Computed values

crystal  space group  method  result
Al2GaSb3  Cc  r²SCAN+rVV10  calculated density 4.67 g/cm^3; signed distance to the hull of all other phases (positive above) 3 meV/atom; crystal binding energy relative to isolated atoms 3.36 eV/atom
Sb7Sc8Te  Fm-3m  r²SCAN+rVV10  calculated density 5.53 g/cm^3; signed distance to the hull of all other phases (positive above) 0 meV/atom; crystal binding energy relative to isolated atoms 4.66 eV/atom; electronic DOS g(EF) 0.22 per eV per atom
ScZr2  Immm  r2SCAN  calculated density 5.33 g/cm^3; signed distance to the hull of all other phases (positive above) 72 meV/atom; crystal binding energy relative to isolated atoms 5.08 eV/atom; electronic DOS g(EF) 1.32 per eV per atom
C4GaNSi4  R3m  r2SCAN  calculated density 3.86 g/cm^3; signed distance to the hull of all other phases (positive above) 42 meV/atom; crystal binding energy relative to isolated atoms 6.05 eV/atom
AlBe2F14H4InNNa2Tl3  P1  r²SCAN+rVV10  calculated density 5.22 g/cm^3; signed distance to the hull of all other phases (positive above) 18 meV/atom; crystal binding energy relative to isolated atoms 4.32 eV/atom
B6Nb5Ni2Tc  Cm  PBEsol  calculated density 8.20 g/cm^3; signed distance to the hull of all other phases (positive above) 19 meV/atom; electronic DOS g(EF) 0.47 per eV per atom
GeSnTe5Zn3  R3m  r²SCAN+rVV10  calculated density 5.86 g/cm^3; signed distance to the hull of all other phases (positive above) 38 meV/atom; crystal binding energy relative to isolated atoms 2.84 eV/atom
BaCa2Cd4Zn2P6  C2/m  r2SCAN  calculated density 4.84 g/cm^3; signed distance to the hull of all other phases (positive above) 44 meV/atom; crystal binding energy relative to isolated atoms 2.99 eV/atom
As6KRbSi6  Pm  r²SCAN+rVV10  calculated density 3.43 g/cm^3; signed distance to the hull of all other phases (positive above) 28 meV/atom; crystal binding energy relative to isolated atoms 3.80 eV/atom
BeSe2Zn  I-42d  r²SCAN+rVV10  calculated density 4.93 g/cm^3; signed distance to the hull of all other phases (positive above) 9 meV/atom; crystal binding energy relative to isolated atoms 3.62 eV/atom
AlCu6Zn6  Fmm2  r2SCAN  calculated density 8.02 g/cm^3; signed distance to the hull of all other phases (positive above) 20 meV/atom; crystal binding energy relative to isolated atoms 2.89 eV/atom; electronic DOS g(EF) 0.16 per eV per atom
BaS8Sn7  Cm  r2SCAN  calculated density 4.76 g/cm^3; signed distance to the hull of all other phases (positive above) 15 meV/atom; crystal binding energy relative to isolated atoms 3.76 eV/atom